## CuPdF4 (P21/c, #14)
r2SCAN+U results
energy above hull: 67 meV/atom
density: 5.24 g/cm³